PBE0-D3(BJ) gives gaseous Ga(allyl)3 a shortest Ga-C distance, centre to ligand of 1.981 angstrom, a largest Ga-C separation between central Ga and a ligand C of 3.869 angstrom, an IAO partial charge of the central Ga atom of 0.88 e and a Bader partial charge on the Ga centre of 1.29 e.